{"compound": "Pb(SCN)Cl", "space_group": "#62", "method": "r2SCAN meta-GGA", "energy separation ΔE to the next valence band [eV]": 0.10}